Crystal  Case  Theory  Remark  Result
OH-terminated amorphous SiO₂ (4.1 OH/nm²)  reaction O-H* + O-VOCl2* → (O)2VOCl* + HCl (later ligand exchange; following O-H* + VOCl3 → O-VOCl2* + HCl; the grafted V is bonded to one O of the surface), 1.45 nm² cell  transition-state theory on rev-vdW-DF2//r2SCAN+rVV10  r2SCAN+rVV10 missed its lab check on barriers; one patch of a glass that a learned potential made  common logarithm of the rate constant in s⁻¹ for going from the path's initial state over the barrier at 100 °C 4.5; common logarithm of the rate constant in s⁻¹ for going from the path's initial state over the barrier at 200 °C 6.0; common logarithm of the rate constant in s⁻¹ for going from the path's initial state over the barrier at 300 °C 6.9; common logarithm of the rate constant in s⁻¹ for going from the path's initial state over the barrier at 400 °C 7.6
(0001) surface of β-Si₃N₄ terminated by F (6.0 nm⁻²) and NH (6.0 nm⁻²)  etch step (*N)SiF3 + HF(g) + H2O(g) → *NH + H2O(g) + SiF4(g) (HF breaking the last Si-N back bond, with H2O as the proton's relay; once the site has reacted with 2 HF), 1.50 nm² cell  transition-state theory on rev-vdW-DF2//r2SCAN+rVV10  r2SCAN+rVV10 missed its lab check on barriers  log10 k (k in s⁻¹, reaction from the adsorbed state, 25 °C) -8.0; log10 k (k in s⁻¹, reaction from the adsorbed state, 250 °C) -0.2; log10 k (k in s⁻¹, reaction from the adsorbed state, 600 °C) 3.9
diamond (111) face with all other surface sites capped by H atoms  reaction B(CH3)3(g) → B(CH3)2* + CH3* (dissociative adsorption) at two neighbouring top atoms (bare C and bare C), 0.88 nm² cell  transition-state theory on r2SCAN+rVV10  this method missed its lab check on barriers; a spin crossing wasn't calculated  log10 of the surface reaction rate constant in s⁻¹, starting from the adsorbed state, at 700 °C 11.3; log10 of the surface reaction rate constant in s⁻¹, starting from the adsorbed state, at 900 °C 11.7
hydroxylated anatase TiO₂(001) with 4.7 terminal OH/nm²  reaction (O)2Ti(NMe2)2* + H2O → (O)2Ti(NMe2)(OH)* + HNMe2 (co-reactant's ligand exchange; following O-H* + Ti(NMe2)4 → O-Ti(NMe2)3* + HNMe2 and then O-H* + O-Ti(NMe2)3* → (O)2Ti(NMe2)2* + HNMe2; the grafted Ti is bonded to two O of the surface), 1.28 nm² cell  transition-state theory on r2SCAN+rVV10  this method missed its lab check on barriers; other bonds change too; the starting fragment isn't quite the equation's  log10 of the surface reaction rate constant in s⁻¹, starting from the adsorbed state, at 100 °C 2.0; log10 of the surface reaction rate constant in s⁻¹, starting from the adsorbed state, at 200 °C 4.2; log10 of the surface reaction rate constant in s⁻¹, starting from the adsorbed state, at 300 °C 5.5; log10 of the surface reaction rate constant in s⁻¹, starting from the adsorbed state, at 400 °C 6.5
(101̄4) facet of NiCl₂  ligand transfer Cl* + Hdmae → dmae* + HCl (dmae = 2-dimethylaminoethoxide), which hands dmae to a top Ni atom (originally bonded to 5 Cl), 1.44 nm² cell  transition-state theory on HSE06-D3(BJ)//r2SCAN+rVV10  r2SCAN+rVV10 missed its lab check on barriers; a higher saddle may lie on the way; a lower path may exist; the barrier may be largely the molecule's release from another site  log10 of the surface reaction rate constant in s⁻¹ at 150 °C, from the adsorbed state -5.8; log10 of the surface reaction rate constant in s⁻¹ at 250 °C, from the adsorbed state -2.2; log10 of the surface reaction rate constant in s⁻¹ at 350 °C, from the adsorbed state 0.2
Si(001) 2×1 surface with the first layer replaced by Ge, without co-adsorbates  reaction AsH2* → AsH* + H* (decomposition of an adsorbed fragment; the group's H moves to a surface Ge atom that is two bonds from its site, and its As atom bonds to a surface Ge atom that is two bonds from its site) at the two atoms of one dimer (Ge-AsH2 and Ge-H), 2.36 nm² cell  transition-state theory on r2SCAN+rVV10  this method missed its lab check on barriers; a bare dimer is flat rather than buckled in some state; a spin crossing wasn't calculated; a state with two lone dangling bonds may have a lower, spin-polarized form; its electronic state is in doubt  log10 of the rate constant in s⁻¹ at 400 °C 7.0; log10 of the rate constant in s⁻¹ at 600 °C 8.3; log10 of the rate constant in s⁻¹ at 800 °C 9.1; log10 of the rate constant in s⁻¹ at 1000 °C 9.7
otherwise hydrogen-terminated Ge(001) 2x1 surface  reaction SiH2CH3* + H* → SiH2* + CH4(g) (elimination from an adsorbed fragment; the group's CH3 leaves with the other site's H) at neighbouring atoms of two dimers in one row (Ge-SiH2CH3 and Ge-H), 2.56 nm² cell  transition-state theory on rev-vdW-DF2//r2SCAN+rVV10  not checked against measurements; a lower path may exist; a spin crossing wasn't calculated; a state with two lone dangling bonds may have a lower, spin-polarized form  log10 of the rate constant in s⁻¹ at 300 °C -6.8; log10 of the rate constant in s⁻¹ at 400 °C -4.0; log10 of the rate constant in s⁻¹ at 500 °C -1.8
otherwise unpassivated GaAs(110) surface  reaction PHC(CH3)3* → PH* + H* + CH2C(CH3)2(g) (β-hydride elimination; the group's β H atom goes to a surface As atom that is three or more bonds from its site) at two bonded surface atoms (Ga-PHC(CH3)3 and As-H), 1.35 nm² cell  transition-state theory on ωB97M-V//r2SCAN+rVV10  not checked against measurements; a higher saddle may lie on the way  log10 of the rate constant in s⁻¹ at 400 °C -7.0; log10 of the rate constant in s⁻¹ at 550 °C -3.3; log10 of the rate constant in s⁻¹ at 700 °C -0.6